Task: estimate the MACE-MPA-0 (machine-learned potential) result for Pt3Si2Zn3 (space group Pmmm) (remark: without LO-TO splitting).
Answer: highest phonon wavenumber at q = 0 (without LO–TO splitting) 219 cm-1

Task: estimate the PBE result for cubic perovskite CaNbO3 (space group Pm-3m) (remark: without LO-TO splitting).
Answer: highest phonon wavenumber at q = 0 (without LO–TO splitting) 625 cm-1

Task: estimate the Stillinger-Weber (force field) result for Hg5S4Te (space group I-4m2) (remark: without LO-TO splitting).
Answer: highest phonon wavenumber at q = 0 (without LO–TO splitting) 345 cm-1

Task: estimate the rev-vdW-DF2 result for MgO2Pb (space group P4/nmm) (remark: without LO-TO splitting).
Answer: highest phonon wavenumber at q = 0 (without LO–TO splitting) 637 cm-1

Q: What does LDA give for Ge3Si (space group P-6m2) (+1% uniaxial strain along [0001]) (remark: without LO-TO splitting)?
A: The highest phonon wavenumber at q = 0 (without LO–TO splitting) is 456 cm-1.

Task: estimate the GFN1-xTB (tight binding) result for C2N2Ti3V (space group R-3m) (remark: without LO-TO splitting).
Answer: highest phonon wavenumber at q = 0 (without LO–TO splitting) 581 cm-1

Q: What does PBE+D3(BJ) give for HfSeTe (space group P2/m) (-2.4% strain applied along the [100] axis) (remark: without LO-TO splitting)?
A: The highest phonon wavenumber at q = 0 (without LO–TO splitting) is 205 cm-1.

Q: What does MACE-MPA-0 (machine-learned potential) give for rock salt CHf (space group Fm-3m) (-1% strain applied along the [001] axis) (remark: without LO-TO splitting)?
A: The highest phonon wavenumber at q = 0 (without LO–TO splitting) is 415 cm-1.